{"formula": "an O vacancy near the interface of Al2O3 on In0.5Ga0.5As(110)", "case": "5.5 Å into the amorphous Al2O3 from interface 2, the lower (110) face of In0.5Ga0.5As against Al2O3, at a site bonded to 3 Al", "xc": "r²SCAN", "remark": "one site in one model; shallow levels aren't counted", "lowest-energy charge state over the entire In0.5Ga0.5As bandgap [e]": 0.00}